First-principles data

Task: estimate the optB88-vdW result for $\mathrm{Nb_{Pt}}$ in rhombohedral PtTe (R$\bar{3}$m, rhombohedral) (substitution level 1/14).
Answer: DOS within ~0.4 eV of E$_F$ 0.478 states/eV per atom

Task: estimate the MS-B86bl result for hexagonal Sc$_4$B$_7$C (P6/mmm, hexagonal) (distant dopant pair).
Answer: DOS within ~0.4 eV of E$_F$ 0.272 states/eV per atom and defect–defect interaction energy (negative if attractive) -0.083 eV

Q: What does HISS give for cubic NbFe (Pm$\bar{3}$m, cubic)?
A: The DOS within ~0.4 eV of E$_F$ is 0.490 states/eV per atom, the spin polarization near the Fermi level is 36.03 % and the largest single-site spin moment (m$_{max}$) is 2.784 μ_B.

Q: What does DFT-HSE06 give for Ca5Ge3 (I4/mcm)?
A: The DOS within ~0.4 eV of E$_F$ is 0.393 states/eV per atom.

Q: What does TM give for monoclinic TiRuO$_4$ (P2$_1$/c, monoclinic)?
A: The DOS within ~0.4 eV of E$_F$ is 0.552 states/eV per atom.

Task: estimate the DFT (LDA) result for W-site vanadium in hexagonal WRh$_3$ (P6$_3$/mmc, hexagonal) (substitution level 1/6).
Answer: DOS within ~0.4 eV of E$_F$ 0.720 states/eV per atom

Q: What does DFT (LDA) give for $\mathrm{N_{O}}$ (4-fold site) in monoclinic Ca$_2$ScMoO$_6$ (C2/m, monoclinic) (with 8.33% nitrogen)?
A: The DOS within ~0.4 eV of E$_F$ is 0.279 states/eV per atom, the total spin magnetic moment of the cell is 0.000 μ_B and the largest single-site spin moment (m$_{max}$) is 0.000 μ_B.

Task: estimate the HSEsol result for a sheet of HfSbS4.
Answer: DOS within ~0.4 eV of E$_F$ 0.223 states/eV per atom

Task: estimate the DFT-HSE06 result for monoclinic Zr$_{10}$IrSb$_5$ (C2, monoclinic).
Answer: DOS within ~0.4 eV of E$_F$ 0.565 states/eV per atom

Q: What does DFT-PBEsol give for monoclinic Ba$_3$Cu$_4$Sb$_4$ (C2/m, monoclinic)?
A: The DOS within ~0.4 eV of E$_F$ is 0.257 states/eV per atom, the G$_{VRH}$ is 30.41 GPa, the Hill-averaged Young's modulus is 77.09 GPa, the Hill-averaged Poisson ratio is 0.267, the v$_L$ (polycrystal) is 3.754 km/s and the aggregate shear-wave velocity V$_S$ is 2.115 km/s.

Q: What does DFT-PBEsol give for a neutral Sr vacancy in SrAu3Ag2 (P6/mmm) (36-atom cell) (remark: doubtful)?
A: The DOS within ~0.4 eV of E$_F$ is 0.328 states/eV per atom.

Q: What does DFT-HSE06 give for $\mathrm{Fe_{Ru}}$ in tetragonal RuSn$_2$ (I4/mcm, tetragonal) (with 12.5% iron)?
A: The DOS within ~0.4 eV of E$_F$ is 0.376 states/eV per atom, the spin polarization near the Fermi level is -6.52 %, the total spin magnetic moment of the cell is 3.611 μ_B and the largest single-site spin moment (m$_{max}$) is 3.146 μ_B.